- Pb in Fm3̄m: DFT (r2SCAN) (remark: not checked against measurements; the lattice has imaginary phonons at 295 K in one or more functionals) squared intraband plasma frequency in energy units, ħ²ω_p² 89.2 eV²